Computed values

Formula	Symmetry	Functional	Remark	Result
Tl2FeSe2	Ibam	HISS	not the ground state	volume 29.1 Å³ per atom
CdBe3Se2Te2	R3m	MACE-MPA-0 (machine-learned potential)	-	bulk modulus 61 GPa